compound, system, theory, remark, net Bader charge of the ruthenium atom in the ground state [e], atoms-in-molecules (AIM) charge on Ru with the core vacancy present and its charge counted [e]
uncovered (0001) face of ruthenium, "surface Ru atom (bonded to 9 Ru, and to C of the adsorbate; 0.1 Å above the adsorbate-free surface's top heavy atom; one of 2 alike) beside the adsorbed product of the step ZnEt* → Zn* + Et* (earlier: ZnEt2 dissociates at its bond to Et), coverage 0.99 per nm²", r²SCAN on r²SCAN+rVV10 geometries, the product may have lower forms, 0.10, -0.20